When a surface Ge atom (bonded to H and 2 Ge, and to Zn of the adsorbate; 0.2 Å above the adsorbate-free surface's top heavy atom) beside reacted ZnEt2 (split into C2H5Zn (on Ge) and C2H5 (on Si)) on Si0.5Ge0.5(100)-(2×1), with one H on each dimer atom (coverage 0.82 per nm²) is calculated with r2SCAN+rVV10 (remark: one random arrangement of the alloy; other products may be lower), the bond length Ge-H is 1.55 Å, the bond length Ge-Ge is 2.45 Å and the bond length Ge-Zn (to the adsorbate) is 2.36 Å.